crystal	symmetry	theory	result
In2Ga2P3As	P-4m2	OFR2	cell volume per atom 23.2 Å³ per atom
LiMgTeI	R3m	DD-RSH-CAM	theoretical band gap Eg 4.32 eV